Computed values

According to ωB97M-V//r²SCAN+rVV10, NH$_3$ adsorbed on low-cristobalite SiO$_2$(101) with a surface Cl density of 4.9 nm⁻² (molecularly adsorbed at 0.61 per nm²) (remark: not checked against measurements) has an adsorption energy (negative if bound) of -0.30 eV. According to optB88-vdW//r²SCAN+rVV10, the reaction Ru(tmm)(CO)3 → Ru(tmm)(CO)2* + CO (Ru(tmm)(CO)3 = tricarbonyl(trimethylenemethane)ruthenium) at a full inhibitor layer of bis(dimethylamino)dimethylsilane (bound by SiMe2(NMe2)2 + H* → SiC4H12N* + C2H7N; 2.3 per nm²), less one molecule per cell, on hydroxylated m-ZrO$_2$(-111) surface (4.5 bridging OH/nm²) (surface cell area 1.33 nm²) (remark: not checked against measurements; an unconfirmed saddle) has a transition-state energy (relative to the separated reactants) of 0.35 eV, an activation barrier (from the adsorbed state) of 1.47 eV and a shift of the transition-state energy by the inhibitor (inhibited less uninhibited surface, each at its best site) of -0.28 eV. According to r²SCAN, trigonal Pb$_2$Bi$_2$Te$_5$ (space group P-3m1) (cell and coordinates from the r²SCAN meta-GGA) (remark: without dispersion, so weakly bound layers or chains may lie too far apart; its Fermi surface is small, so slight doping could change this greatly; it has a gap, or nearly one, in some functional, so may be no metal) has a ballistic conductance per area (across the (0001) plane) of 0.0132 ×10¹⁵ S/m², a ballistic conductance per area (across the (10-10) plane) of 0.0263 ×10¹⁵ S/m², a ballistic conductance per area (across the (11-20) plane) of 0.0266 ×10¹⁵ S/m² and a ballistic conductance per area (across the (10-11) plane) of 0.0259 ×10¹⁵ S/m². According to transition-state theory on r²SCAN+rVV10, MoCl5 adsorbed on amorphous Si3N4 with 4.3 NH2 and 4.3 NH per nm² (1.16 nm² cell) (remark: not checked against measurements; includes a surface proton's move; one patch of a glass that a learned potential made; the slab has a lower form) has a Arrhenius activation energy of molecular desorption (250 °C) of 2.36 eV, a log10 of the prefactor of molecular desorption in s⁻¹ (250 °C) of 18.5, a log10 of the rate constant of molecular desorption in s⁻¹ (150 °C) of -9.7, a log10 of the rate constant of molecular desorption in s⁻¹ (250 °C) of -4.3, a log10 of the rate constant of molecular desorption in s⁻¹ (350 °C) of -0.6 and a log10 of the rate constant of molecular desorption in s⁻¹ (450 °C) of 2.0. At the LAK on r²SCAN geometries level, a Zn atom (bonded to 4 O; 3.97 Å from the defect) at an O vacancy holding one H (charge +1; as H on metal; the missing O was bonded to 1 Ga and 3 Zn; nearest metals Zn at 1.5 Å, Zn at 2.1 Å, Zn at 2.1 Å, Ga at 2.4 Å and Zn at 3.4 Å) in amorphous oxide of Ga and Zn in the atomic ratio 1:5 (remark: such values missed their lab check; a learned potential made the glass) shows a quadrupole coupling C_Q of ⁶⁷Zn of 11.4 MHz. At the harmonic transition-state theory on r²SCAN+rVV10//rev-vdW-DF2 level, the reaction AlH3I* + Cu* → AlH2I* + CuH* on Cu(111) (remark: the same calculation in rev-vdW-DF2 missed its lab check on barriers) shows a log10 of the backward rate constant in s⁻¹ (300 °C, per site at unit coverages) of 11.1. At the B3LYP-D4/C-PCM level, the intermediate in the aqueous cleavage of the Ge-Si bond of GeH(GeH3)2-SiH3 (a cluster model of SiGe) by HF2⁻ (3 further explicit waters, etchant at 1 mol/L, direct path with no adduct; at this point: with the bond broken and a new group on the center) shows a Ge-Si distance (bond to the leaving group) of 3.624 Å, a Ge-F distance (new bond) of 1.892 Å and an angle between the new bond and the bond to the leaving group of 166 degrees. According to HSE, C$_\text{Si}$ in Si (most stable geometry for each charge state) has a change in formation energy at a hydrostatic volume change of -1.5% (charge 0) of -240 meV, a change in formation energy at a hydrostatic volume change of +1.5% (charge 0) of 231 meV, a change in formation energy at -2% biaxial strain in the (001) plane (charge 0) of -409 meV, a change in formation energy at +2% biaxial strain in the (001) plane (charge 0) of 381 meV, a change in formation energy at -1% strain under uniaxial stress along [110] (charge 0) of -93 meV and a change in formation energy at +1% strain under uniaxial stress along [110] (charge 0) of 91 meV.